Q: What does DFT-r2SCAN give for an O atom (bonded to 2 In and 1 Ga; 1.56 Å from the defect) at an O vacancy (charge +2; the missing O was bonded to 1 In, 1 Ga and 1 Zn; nearest metals In at 2.2 Å, Ga at 2.4 Å, Zn at 2.7 Å, Zn at 2.8 Å and In at 3.2 Å) in a-InGaZnO₄ (remark: not checked against measurements; a learned potential made the glass; without the cell's charged background, about 0.2 eV higher per unit of positive charge; with the core hole its sign may differ)?
A: The initial-state O 1s binding energy relative to the average for oxygen in the defect-free film is 0.38 eV and the initial-state chemical shift of the O 1s XPS binding energy from the same atom's defect-free value is 0.80 eV.